Computed values

Ta<sub>5</sub>Ru<sub>6</sub>Ni (Immm), (001)-oriented surface, 19.1 Å film / BEEF-vdW / density of states within about 0.2 eV of the Fermi level: 0.674 states/eV per atom
MgZrN<sub>2</sub> (I4<sub>1</sub>/amd), (101)-oriented surface, 16.0 Å film / DFT (r2SCAN) / surface energy: 1.64 J/m²
In2Ga2PAs3 (Pm), neutral As-on-In antisite (site 2 of 4), 32-atom cell, from the pure elements / DFT-PBEsol / formation energy: 1.51 eV
MnFe6Ge (P-6m2), neutral O interstitial, 24-atom cell / DFT (r2SCAN) / density of states within about 0.4 eV of the Fermi level: 0.642 states/eV per atom / spin polarisation near the Fermi level: -46.05 % / net spin moment of the cell: 59.56 μB / largest spin moment on one atom: 3.607 μB
Rh5Ge2Si (Pbam) / PET-OMat-S (machine-learned potential) / formation energy: -0.58 eV per atom
Fe<sub>2</sub>CuAl<sub>3</sub> (P4/mmm) / DFT-PBEsol / volume: 12.0 Å³ per atom
HfPd<sub>14</sub>Ag (P4/mmm), neutral V<sub>Pd</sub> (site 2 of 5), 32-atom cell / DFT (LDA) / density of states within about 0.4 eV of the Fermi level: 1.137 states/eV per atom
YAlO3 (Pnma), H substituting for O (5-fold site), 8.33% H / hybrid DFT (HSE06) / lattice constant a: 5.262 Å / lattice constant b: 7.374 Å / lattice constant c: 5.262 Å / mean distance from the doped site to its 2 nearest neighbours: 2.010 Å / change in volume per atom: 0.707 %